First-principles data

When Heusler Co2TiSn (Fm-3m) is calculated with r2SCAN meta-GGA, the shear modulus is 92 GPa and the Young's modulus E is 234 GPa. We ran r2SCAN meta-GGA on the Ti2W3C3(20-25) surface (#166) and found that its surface energy σ is 2.44 J m-2. When Ti6MnGe (#59) is calculated with r2SCAN meta-GGA, the magnetization M is 0.28 μ_B/atom. We ran r2SCAN meta-GGA on Be2AlO2N (#156) and found that its ΔE_f is -2.44 eV per atom. We ran r2SCAN meta-GGA on the (310) face of hafnon (hafnium(IV) silicate) and found that its surface energy σ is 1.40 J m-2. We ran r²SCAN+rVV10 on CuGaGeP3 (#53) and found that its ΔE_f is -0.21 eV per atom. We ran r2SCAN meta-GGA on Fe2AlIrO6 (#58) and found that its volume per atom is 10.4 Å³ per atom. We ran r2SCAN meta-GGA on the (10-12) surface of Nb3VN4 (P63/mmc) and found that its workfunction is 3.69 eV.